- bare Cu(111) surface, full inhibitor layer of hexafluoroacetylacetone (enol) (bound by Hhfac → C5HO2F6* + ½ H2), lateral cell area 1.48 nm², 2.7 molecules per square nanometre: r²SCAN+rVV10 electron work function 4.78 eV